MgZn3O4 [Pmm2, no. 25], neutral V_Zn (site 2 of 2), 32-atom cell, chemical potentials of the pure elements | r2SCAN | formation energy: 6.28 eV
Ga4AlN4P [R3m, no. 160], neutral V_Ga (site 1 of 4), 30-atom cell, chemical potentials of the pure elements | PET-OMat-S (machine-learned potential) | formation energy: 0.04 eV